first intermediate (INT1) of the HF2⁻-induced Si-Si bond cleavage in SiF3-SiH(SiH3)2 (silicon cluster model) in water, 3 further explicit waters, etchant at 1 mol/L, associative path; at this point: adduct by B3LYP-D4/C-PCM → distance between the central Si and the leaving Si 2.341 angstrom
adsorbate-free Pt(111), C atom (in C2H6N; bonded to 3 H and N; one of 2 alike) of the adsorbed product of the step Ti(NMe2)4 → Ti(NMe2)3* + NMe2*, areal coverage of 0.94 per square nanometer by PBEsol ΔSCF on r2SCAN+rVV10 geometries (remark: not checked against measurements; the program warned about the relaxation's electronic state; the product may have lower forms) → core-level C 1s binding-energy shift (relative to C bonded to 3 H and N in gaseous Ti(NMe2)4, a mean over 8 such atoms, after adding the adsorbate-free surface's work function) 0.00 eV
zinc-blende SiGe, P dopant on a Ge site next to O at an interstitial site (P_Ge–O_i), an ordered alloy, charge 0, spin 1/2, about Cs symmetry, nucleus: Si with 1 P at 2.32 Å and 3 Ge at 2.37 to 2.41 Å, 2.32 Å from the atom with the most spin, mean of 2 alike by DD-PBE0 on HSE06 geometries (remark: this charge is never the stable one; probably depends on the cell's size; sensitive to the k-mesh) → site spin magnetisation (Voronoi-cell integration) 0.063 electrons
bare GaAs(110), etch step *AsH + HBr(g) → Br (on 1 Ga) + *AsH-H (HBr splitting its H-Br bond; once the site has reacted with 1 HBr), 1.35 nm² cell by r2SCAN+rVV10 (remark: its k-points omit Γ, so the gap may be too wide) → calculated thin-slab energy gap before the reaction step, taking surface states into account 1.70 eV, calculated Eg (thin slab with surface states, after the step, any gaseous product desorbed) 1.69 eV
baddeleyite-type hafnium oxide, Ba dopant on a Hf site next to Cu at an interstitial site (Ba_Hf–Cu_i), in the q = -3 charge state by r²SCAN (remark: such values missed their lab check) → O 1s initial-state CLS (binding-energy scale, perfect-crystal reference) of one atom at a distance of 3.4 Å from the defect centre -0.78 eV, O 1s initial-state CLS (binding-energy scale, perfect-crystal reference) of one atom at a distance of 3.5 Å from the defect centre -0.90 eV, O 1s binding energy shift from the defect-free crystal in the initial-state approximation, for one atom 3.8 Å from the defect centre (lower value of 2 site types at this distance) -0.94 eV, initial-state O 1s core-level binding energy shift relative to the pristine crystal for an atom 3.8 Å from the defect center (higher value of 2 inequivalent site types at that distance) -0.51 eV, O 1s initial-state CLS (binding-energy scale, perfect-crystal reference) of one atom at a distance of 4.2 Å from the defect centre -0.38 eV
AsH3 on clean Ni(111), 1.20 intact molecules per nm² by r2SCAN+rVV10 (remark: at best metastable, as a reacted form is lower in r2SCAN+rVV10) → minimum As-Ni distance between adsorbate As and surface Ni 2.26 angstrom, maximum adsorption-induced As–H bond length change -0.006 angstrom
amorphous HfAl2O5, one Ne atom, at one cell's bottleneck, in a ring of 4 Al, 1 Hf and 5 O atoms, centred 1.87 Å from the nearest atom of the undisturbed glass, closest contact Ne to O 2.19 Å by PBE0-D3(BJ) on r2SCAN+rVV10 geometries (remark: not checked against measurements; a learned potential made the glass; the top is approximate, as no saddle converged) → permeation barrier (highest point on the lowest-barrier path through the glass, relative to the free gas) 1.97 eV, bottleneck energy of the easiest diffusion path through the glass, relative to the most stable site 1.20 eV
tetragonal rutile tin dioxide, N dopant on an O site next to a Zn dopant on a Sn site (N_O–Zn_Sn), charge -2, spin 1/2, about C2v symmetry, nucleus: O with 2 Sn at 1.98 to 2.00 Å and 1 Zn at 2.14 Å, 2.95 Å from the atom with the most spin, mean of 4 alike by PBEsol on HSE06 geometries → ¹⁷O A_iso -0.75 MHz, anisotropic part b of the ¹⁷O hyperfine interaction (A∥ = a_iso + 2b) -2.16 MHz, site spin magnetisation (Voronoi-cell integration) 0.011 electrons
amorphous In-Ga-Zn-O (In:Ga:Zn = 1:4:1), O atom (bonded to 1 In, 1 Ga and 1 Zn; 3.74 Å from the defect) at an O vacancy (charge 0; the missing O was bonded to 1 In and 2 Ga; nearest metals Ga at 1.3 Å, In at 1.9 Å, Ga at 2.0 Å, Zn at 3.3 Å and Ga at 3.4 Å) by HSE06 on r2SCAN geometries (remark: such values missed their lab check; a learned potential made the glass) → ¹⁷O quadrupole coupling constant (C_Q) 5.62 MHz
amorphous In-Ga oxide (In:Ga = 1:5), O atom (bonded to 3 Ga; 2.91 Å from the defect) at an O vacancy holding one H (charge +1; as H on metal; the missing O was bonded to 1 In and 2 Ga; nearest metals Ga at 1.6 Å, Ga at 2.0 Å, In at 2.5 Å, Ga at 3.3 Å and Ga at 3.6 Å) by LAK on r2SCAN geometries (remark: such values missed their lab check; a learned potential made the glass; the sign means little, as η is near 1) → ¹⁷O quadrupole coupling constant (C_Q) -4.29 MHz
polar orthorhombic (Pca21) HfO2 with Sc on 6.25% of the cation sites and V on 6.25% of the cation sites, zero pressure, single Hf28Sc2V2O64 SQS realization, lowest switching path found with all atoms free to move independently, 32 f.u. by r2SCAN+rVV10 (remark: not checked against measurements) → transition-state energy for polarization switching, relative to the initial polar state 27.9 meV per formula unit
AlN (aluminum nitride), Y dopant on an Al site (Y_Al), charge +1, spin 1/2, about Cs symmetry, nucleus: Al with 4 N at 1.87 to 1.90 Å, 4.53 Å from the atom with the most spin, mean of 2 alike by HSE06 (remark: the isotropic part lacks core polarization) → principal ²⁷Al hyperfine coupling of smallest magnitude -0.85 MHz, principal ²⁷Al hyperfine coupling of second-largest magnitude -0.93 MHz, ²⁷Al principal hyperfine constant Aii (largest in magnitude) 4.56 MHz
magnesium- and silicon-codoped wurtzite AlN, with 8.33% and 8.33% of cation sites occupied, respectively, ε = +2% (biaxial), (0001) film, Al40Mg4Si4N48 SQS supercell, collective wurtzite-to-wurtzite inversion via the layered-hexagonal geometry by r²SCAN (remark: not checked against measurements) → transition-state energy for polarization switching, relative to the initial polar state 284.3 meV per formula unit, end-point energy difference of the switching path (final minus initial) at fixed dopant arrangement 2.2 meV per formula unit, Ps = ΔP/2 along the c axis 125.8 μC/cm²
amorphous In-Ga oxide (In:Ga = 1:1), O atom (bonded to 3 Ga; 2.43 Å from the defect) at interstitial H (charge +1; as a hydroxyl; nearest metals Ga at 2.5 Å, In at 2.6 Å, Ga at 2.6 Å, Ga at 2.7 Å and In at 2.8 Å) by HSE06 on r2SCAN geometries (remark: such values missed their lab check; a learned potential made the glass; includes a lasting rearrangement of the glass) → ¹⁷O quadrupole coupling constant (C_Q) 6.39 MHz
amorphous In-Ga-Zn-O (In:Ga:Zn = 3:2:1), In atom (bonded to 4 O; to 5 O without the defect; 2.33 Å from the defect) at an O vacancy holding one H (charge +1; as H on metal; the missing O was bonded to 1 In, 1 Ga and 1 Zn; nearest metals Ga at 1.8 Å, Zn at 1.9 Å, In at 2.3 Å, Ga at 3.2 Å and Ga at 3.5 Å) by r²SCAN (remark: such values missed their lab check, which had only other elements; a learned potential made the glass) → ¹¹⁵In C_Q -209 MHz, EFG asymmetry parameter η 0.49
bilayer of GaSe-type Ga2SSe (S-Ga-Ga-Se from the bottom) on GaS sliding from AbbA BccB to AbbA CaaC stacking, site order bottom to top, uppercase = anion, coherently strained layers by r2SCAN+rVV10 (remark: not checked against measurements) → a 3.618 angstrom, biaxial strain in the GaS layer 1.18 %, biaxial strain of the GaSe-type Ga2SSe (S-Ga-Ga-Se from the bottom) layer -1.25 %, magnitude of the electrostatic potential step across a lone GaSe-type Ga2SSe layer on this lattice 0.214 V, change in the potential step ΔV = V(vacuum above) − V(vacuum below) 14.8 mV, switchable 2D polarization (half the absolute change in out-of-plane dipole moment per unit area) 0.065 pC/m
amorphous In-Zn oxide (In:Zn = 2:1), O atom (bonded to 2 In and 1 Zn; to 2 In and 2 Zn without the defect; 3.08 Å from the defect) at an O vacancy (charge +2; the missing O was bonded to 3 In and 1 Zn; nearest metals In at 2.3 Å, In at 2.3 Å, In at 2.6 Å, Zn at 2.7 Å and In at 3.3 Å) by r²SCAN (remark: not checked against measurements; a learned potential made the glass; includes a lasting rearrangement of the glass; without the cell's charged background, about 0.2 eV higher per unit of positive charge; with the core hole its sign may differ) → O 1s binding energy shift without final-state effects, relative to the O average in the defect-free film -0.29 eV, defect-induced initial-state shift in the O 1s binding energy of the same atom -0.21 eV
ZnInGaO4 (indium gallium zinc oxide) (R3m), La dopant on a Ga site (La_Ga), ordered cell, neutral defect density 1e20 cm⁻³ by PBEsol (partly with r2SCAN force constants) + T-matrix and Boltzmann transport (remark: the same calculation in r2SCAN missed its lab check; the real, disordered material conducts heat much less well) → mean rate of pure mass-difference scattering of phonons by defects at 1.5 THz 0.73 ns⁻¹
gaseous InH2(AsH3), name: (arsine)dihydridoindium by G0W0@ωB97X-D3(BJ)//ωB97X-D3(BJ) (remark: not checked against measurements) → ionisation energy of occupied level 7, counted from the highest, degenerate levels grouped 14.1 eV, ionisation energy of occupied level 8, counted from the highest, degenerate levels grouped 14.1 eV, ionisation energy of occupied level 9, counted from the highest, degenerate levels grouped 21.7 eV, ionisation energy of occupied level 10, counted from the highest, degenerate levels grouped 23.7 eV
reaction Si2H6* → SiH3SiH2* + H* on Si-terminated MnP-type RhSi(011) (axes b < a < c) precovered with 4.4 PF3 per nm², slab area 1.58 × 10⁻¹⁴ cm² per cell by harmonic transition-state theory on r2SCAN+rVV10//rev-vdW-DF2 (remark: the same calculation in rev-vdW-DF2 missed its lab check on clean surfaces' barriers; any barrier to entering the layer is left out) → log10 of the unblocked reaction probability per gas-surface encounter at 300 °C (no blocking by the layer) -0.9
MoF5 on Si-terminated Mo3Si(110) with a preadsorbed N(CH3)2 density of 3.0 × 10¹⁴ cm⁻², slab area 1.35 × 10⁻¹⁴ cm² per cell by rev-vdW-DF2 (remark: this method missed its lab check on clean surfaces; the layer rearranges into a higher form than its reference, and a lower one may exist; an adsorbed state may be short-lived) → adsorption energy difference from the bare surface (positive if weaker) 0.36 eV
a 6-layer stack of WSe2 in AbA BcB AbA BcB CaC AbA stacking, sites lettered from the bottom, anions in capitals by optB86b-vdW (remark: not checked against measurements; sensitive to the choice of valence shells) → interlayer E_bind (per interface) 24.85 meV/Å²
reactant complex of the gas-phase ligand exchange Ru(acac)2(CO)2 + Al(CH3)2Cl → Ru(acac)Cl(CO)2 + Al(acac)(CH3)2, singlet; acac: acetylacetonate by ωB97M-V//ωB97X-D3(BJ) (remark: not checked against measurements) → 298 K enthalpy referenced to the isolated reactants -102.0 kJ/mol
bare hexagonal La2O3(0001), C atom (bonded to N and 2 C, and to La of the surface) of intact adsorbed aniline, coverage 0.83 per nm² by r2SCAN ΔSCF on r2SCAN+rVV10 geometries (remark: not checked against measurements) → initial-state part of the C 1s shift (relative to C bonded to N and 2 C in gaseous aniline) 0.81 eV
hydroxylated (101) face of α-cristobalite SiO2 with 4.9 OH nm⁻² present as single silanols, band of the Si-O stretch of OH bonded to Si (mixed with the bend of OH bonded to Si; motion of the slab's own bonds; 5 modes per cell) at the reacting site before the step O-H* + SiH3(NiPr2) → O-SiH3* + HNiPr2, computational cell 1.6 nm² in area by r2SCAN+rVV10 (remark: not checked against measurements) → IR band intensity per simulation cell (electric field along the surface normal) 370 km/mol
Al8SbAs7 (F-43m), Ir dopant on an Al site (Ir_Al), ordered alloy, 16e Wyckoff site, mixed As3Sb1 coordination shell, average bond length 2.49 Å by DD-RSH-CAM → zero-phonon line for electron capture in charge state +1 1.11 eV, Franck-Condon shift dFC for capture of an electron by a center of charge +1 0.22 eV, average phonon energy ⟨ħω⟩ for electron trapping at a defect of charge +1 25 meV, S (Huang–Rhys, lower bound) for e⁻ capture at q = +1 8.7, classical barrier height Eb for radiationless electron capture at defect charge +1 0.90 eV, PL band maximum ħω_max for radiative capture of a CBM electron in charge state +1 0.89 eV
the gas-phase dissociative electron attachment e⁻ + GaF3(NHMe2) → GaF2(NHMe2)⁻ (as loosely held pieces) + F by CCSD(T)//ωB97X-D3(BJ) (remark: not checked against measurements) → thermodynamic threshold (T = 0 K) 3.78 eV
amorphous In-Ga-Zn-O (In:Ga:Zn = 3:1:1), O atom (bonded to 2 In and 2 Zn; 3.15 Å from the defect) at an O vacancy (charge +2; the missing O was bonded to 3 In and 1 Zn; nearest metals In at 2.2 Å, In at 2.4 Å, Zn at 2.7 Å, In at 2.7 Å and Zn at 2.9 Å) by r²SCAN (remark: not checked against measurements; a learned potential made the glass; without the cell's charged background, about 0.2 eV higher per unit of positive charge; with the core hole its sign may differ) → O 1s binding energy shift without final-state effects, relative to the O average in the defect-free film 0.59 eV, defect-induced initial-state shift in the O 1s binding energy of the same atom 0.24 eV
4H-silicon carbide, F dopant on a C site next to a missing Si atom (F_C–V_Si), 4H polytype, charge -3, on the Si site with 4 C at 1.88 to 1.89 Å and the C site with 4 Si at 1.88 to 1.90 Å, atom: F with 1 Si at 1.62 Å, part of the defect by HSE06 ΔSCF on r2SCAN geometries (remark: such values missed their lab check, which had only other elements) → F 1s XPS chemical shift vs. F on the C site (q = +1) -3.35 eV
CH4 on clean TaC(100), 0.78 intact molecules per nm² by vdW-DF2 (remark: the same calculation in r2SCAN+rVV10 missed its lab check) → adsorbate binding energy Eb (more negative = stronger binding) -0.14 eV
gas-phase ligand exchange Cu(dmap)2 + Al(CH3)2Cl → Cu(dmap)Cl + Al(dmap)(CH3)2, dmap: 1-dimethylamino-2-propoxide by transition-state theory with Eckart tunneling on ωB97M-V//ωB97X-D3(BJ) (remark: not checked against measurements; in ωB97M-V at 300 °C it's limited by collisions, so only an upper bound; overstated, as the saddle lies below the reactants; the pair may be trapped as a complex) → log10 P_rxn (per collision, T = 100 °C, high-pressure limit) 0.0, log10 P_rxn (per collision, T = 200 °C, high-pressure limit) 0.0, log10 P_rxn (per collision, T = 300 °C, high-pressure limit) 0.0, log10 P_rxn (per collision, T = 400 °C, high-pressure limit) -0.2
intermediate in the gas-phase ligand-exchange reaction Hf(CH3)2Cl2 + Al(CH3)3 → Hf(CH3)3Cl + Al(CH3)2Cl, singlet spin state, has both the bonds the reaction breaks and those it forms, lies off the path by r2SCAN-D4//ωB97X-D3(BJ) (remark: not checked against measurements) → 298 K enthalpy referenced to the isolated reactants -52.0 kJ/mol